Simulation summary

Q: What does r²SCAN on r²SCAN+rVV10 geometries give for the reaction Nb-O + H2O → Nb-OH + H-O of one molecule with one Nb-O bond in Nb2O5 (amorphous) (at the bond with the lowest TS energy found) (remark: barely checked against measurements; a learned potential made the glass; probably about 0.2 eV too low, to judge by coupled cluster on molecules; the search is unsure in glasses with a metal; the molecule may have easier ways to react; the attacked bond doesn't fully break)?
A: The activation energy relative to the molecule's lowest-energy state next to the bond is 0.72 eV.

Task: estimate the r²SCAN+rVV10 result for the reaction APTES → C9H22NO3Si* + H* (by C-H scission; APTES = (3-aminopropyl)triethoxysilane) on clean (110) surface of tungsten (surface cell area 1.13 nm²) (remark: this method missed its lab check on barriers).
Answer: activation barrier relative to the adsorbed state 0.35 eV and apparent barrier (transition state vs. separated reactants) -2.54 eV

Task: estimate the optB88-vdW//r²SCAN+rVV10 result for the reaction O-H* + Si(nBu)(OH)3 → O-Si(nBu)(OH)2* + H2O (Si(nBu)(OH)3 = butyltrihydroxysilane) on methylated amorphous SiO2 with 2.8 Si-CH3/nm² and 1.4 OH/nm² (model of SiOCH) (surface cell area 1.45 nm²) (remark: r2SCAN+rVV10 missed its lab check on barriers; one patch of a glass that a learned potential made; the slab may have a lower form).
Answer: activation barrier relative to the adsorbed state 1.44 eV and apparent barrier (transition state vs. separated reactants) 0.08 eV

Task: estimate the r²SCAN+rVV10 result for the ligand transfer F* + Zn(CH3)2 → CH3* + ZnF(CH3), which hands CH3 to a top Al atom (originally bonded to 3 O and 3 F) on surface-fluorinated α-Al2O3(0001), 15.3 F nm⁻² (1.37 nm² supercell) (remark: this method missed its lab check on barriers; a surface atom is also pulled from its site).
Answer: Ea from the adsorbed state 1.80 eV, energy of the transition state relative to the isolated reactants 1.50 eV and reverse reaction barrier with the products still adsorbed 0.35 eV

Task: estimate the rev-vdW-DF2//r²SCAN+rVV10 result for the reaction O-H* + Mo(NtBu)2(NMe2)2 → O-Mo(NtBu)(NHtBu)(NMe2)2* (Mo(NtBu)2(NMe2)2 = bis(tert-butylimido)bis(dimethylamido)molybdenum) on amorphous TiO2 with 4.1 OH per nm² (1.46 nm² cell) (remark: r2SCAN+rVV10 missed its lab check on barriers; one patch of a glass that a learned potential made).
Answer: activation barrier relative to the adsorbed state 0.24 eV and apparent barrier (transition state vs. separated reactants) -1.17 eV

Q: What does r²SCAN+rVV10 give for the reaction Si(OH)(OtBu)3 → C12H27O4Si* + H* (by O-H scission; Si(OH)(OtBu)3 = tris(tert-butoxy)(hydroxy)silane) on bare Mo(110) (1.12 nm² cell) (remark: this method missed its lab check on barriers; crowded by its periodic images; the adsorbed molecule has a nearly broken bond)?
A: The activation barrier relative to the adsorbed state is 0.34 eV.

Task: estimate the r²SCAN+rVV10 result for the etch step (*Si)2(*SiCl)Si• + CCl4(g) → (*Si)2(*SiCl)SiCl + CCl3(g) (the dangling bond taking Cl from CCl4) on dimerized Si(100)-(2×1) with one terminal Si-Cl bond per dimer atom (cell area 1.18 nm²) (remark: this method missed its lab check on barriers; no saddle was found; semilocal DFT tends to lower or remove radicals' barriers).
Answer: activation barrier with respect to the path's initial configuration 0.00 eV and largest forward energy span between any two states of the reaction profile, including desorption 0.25 eV

Task: estimate the ωB97M-V//r²SCAN+rVV10 result for the ligand transfer F* + BCl3 → Cl* + BFCl2, which hands Cl to a top Mg atom (originally bonded to 5 F) on MgF2(110) (1.58 nm² supercell) (remark: r2SCAN+rVV10 missed its lab check on barriers; no saddle was found; the ligand ends on another atom).
Answer: Ea from the adsorbed state 0.55 eV

Task: estimate the HSE06-D3(BJ)//r²SCAN+rVV10 with a ωB97M-V cluster correction result for the etch step (*Ge)2GeCl2 + Cl(g) → (*Ge)GeCl3 + *Ge• (Cl• breaking the Ge-Ge back bond; once the site has reacted with 1 Cl2) on Ge(100)(2×1)-Cl, one Cl atop each dimer atom (1.28 nm² supercell) (remark: r2SCAN+rVV10 missed its lab check on barriers; includes the strain of a crowded layer; semilocal DFT tends to lower or remove radicals' barriers; the path was followed in a higher electronic state).
Answer: Ea from the adsorbed state 0.22 eV and energy barrier for the back reaction 2.24 eV

Q: What does HSE06-D3(BJ)//r²SCAN+rVV10 give for the reaction N-H* + GaMe3 → N-GaMe2* + CH4 (first ligand exchange) on beta-Si3N4 (0001) surface, 6.0 NH2/nm² + 6.0 NH/nm² (1.50 nm² supercell) (remark: r2SCAN+rVV10 missed its lab check on barriers)?
A: The Ea from the adsorbed state is 1.42 eV, the apparent activation energy (TS relative to the separated reactants) is 0.28 eV and the reverse activation barrier measured from the adsorbed final state is 1.45 eV.

Q: What does optB88-vdW//r²SCAN+rVV10 give for the reaction Ru(cymene)(chd) → Ru(cymene)* + chd (Ru(cymene)(chd) = (1,3-cyclohexadiene)(p-cymene)ruthenium) on AlN(0001) surface terminated by NH2 on three quarters of the top Al and by NH3 on the remaining quarter (surface cell area 1.00 nm²) (remark: r2SCAN+rVV10 missed its lab check on barriers; a lower path may exist; crowded by its periodic images; from a constrained structure, not a true saddle; the polar slab has an unscreened field)?
A: The activation barrier relative to the adsorbed state is 2.78 eV.

Q: What does optB88-vdW//r²SCAN+rVV10 give for the reaction O-H* + hexyne → O-(hexyne·H)* (hexyne = 3-hexyne) on W native oxide, modeled as a-WO3 with 4.1 OH/nm² (surface cell area 1.46 nm²) (remark: r2SCAN+rVV10 missed its lab check on barriers; one patch of a glass that a learned potential made)?
A: The activation barrier relative to the adsorbed state is 1.00 eV and the apparent barrier (transition state vs. separated reactants) is -0.04 eV.